Calculated properties

* fourth transition state in the aqueous cleavage of the Ge-O bond of GeF3-OSi(OH)3 (a cluster model of a silicate of Ge) by acid hydrolysis with H3O⁺, 3 further explicit waters, etchant at 1 mol/L, associative path; at this point: Ge-O breaks and 2 H transfers: B3LYP-D4/C-PCM length of the Ge–O bond to the leaving group 2.983 Å, magnitude of the imaginary vibrational frequency 46 cm-1
* rupture of the Si–N linkage of Si(NHSiH₃)₂(NH₂)-NH₂, a molecular model of silicon nitride, by F⁻ together with NH₄⁺ in aqueous medium, 3 additional explicit water molecules, 1 M preassociated etchant, associative pathway: PBE0-D3(BJ)/SMD//B3LYP-D4 (remark: this method missed its lab check; the change with temperature is unreliable; ωB97M-V's Si-N barriers are far below those from measured etch rates) log10 of the per-bond transition state theory rate in s⁻¹ at 80 °C with 1 M preformed etchant complex 4.5